Task: estimate the HSE12s result for YRu₄P₂ in P4₂/mnm, #136.
Answer: calculated energy gap 0.00 eV

Task: estimate the HSE result for Li₂Ga₂SeTe₃ in C2, #5.
Answer: hole effective mass (harmonic mean over directions) 0.393 m_e

Task: estimate the r²SCAN result for neutral Ti on the W site (Ti(W)) in Ti₂W in I4/mmm, #139 (27-atom supercell).
Answer: density of states within about 0.4 eV of the Fermi energy 1.438 states/eV per atom

Q: What does mBEEF give for a neutral Te vacancy (V(Te)) (next to 4 Cd) in Mg₂Cd₂ZnTe₅ in I4̄m2, #119 (50-atom supercell, referenced to the pure elements) (remark: doubtful: it includes the strain energy of another functional's geometry)?
A: The defect formation enthalpy ΔHf is 2.80 eV.